Simulation summary

1. ZrRh₂In₂ (P3̄m1): DFT-r2SCAN ratio of absorption cross-section to particle volume for a small sphere suspended in water at wavelengths of 400 to 700 nm 15 μm²/μm³, ratio of absorption cross-section to particle volume for a small sphere suspended in water at wavelengths of 700 to 1350 nm 7.1 μm²/μm³
2. Ca3Mg4Sn4 (Immm): DFT-r2SCAN ratio of absorption cross-section to particle volume for a small sphere suspended in water at wavelengths of 400 to 700 nm 8.1 μm²/μm³, ratio of absorption cross-section to particle volume for a small sphere suspended in water at wavelengths of 700 to 1350 nm 1.3 μm²/μm³
3. Ag2SbS3 (Imm2): r2SCAN+rVV10 ratio of absorption cross-section to particle volume for a small sphere suspended in water at wavelengths of 400 to 700 nm 12 μm²/μm³, ratio of absorption cross-section to particle volume for a small sphere suspended in water at wavelengths of 700 to 1350 nm 5.8 μm²/μm³
4. VMnRuGe (F4̄3m): DFT-r2SCAN ratio of absorption cross-section to particle volume for a small sphere suspended in water at wavelengths of 400 to 700 nm 6.6 μm²/μm³, ratio of absorption cross-section to particle volume for a small sphere suspended in water at wavelengths of 700 to 1350 nm 0.95 μm²/μm³
5. Pt₇Ge₂Sb (I4/mmm): DFT-r2SCAN ratio of absorption cross-section to particle volume for a small sphere suspended in water at wavelengths of 400 to 700 nm 14 μm²/μm³, ratio of absorption cross-section to particle volume for a small sphere suspended in water at wavelengths of 700 to 1350 nm 3.1 μm²/μm³
6. Sc4RhAgGa2 (R-3m): DFT-r2SCAN ratio of absorption cross-section to particle volume for a small sphere suspended in water at wavelengths of 400 to 700 nm 17 μm²/μm³, ratio of absorption cross-section to particle volume for a small sphere suspended in water at wavelengths of 700 to 1350 nm 9.8 μm²/μm³
7. Ta5Ru (P4/mmm): DFT-r2SCAN ratio of absorption cross-section to particle volume for a small sphere suspended in water at wavelengths of 400 to 700 nm 13 μm²/μm³, ratio of absorption cross-section to particle volume for a small sphere suspended in water at wavelengths of 700 to 1350 nm 4.2 μm²/μm³
8. PrCrGe₃ (P6₃/mmc): DFT-r2SCAN ratio of absorption cross-section to particle volume for a small sphere suspended in water at wavelengths of 400 to 700 nm 9.8 μm²/μm³, ratio of absorption cross-section to particle volume for a small sphere suspended in water at wavelengths of 700 to 1350 nm 3.3 μm²/μm³